{"formula": "SnSi6C7", "sg": "R3m", "case": "-0.75% strain applied along the [0001] axis", "xc": "DFT (PBEsol)", "effective mass of electrons [m0]": 0.40}
{"formula": "theta-aluminium oxide", "xc": "DFT (PBE)", "effective mass of electrons [m0]": 0.37}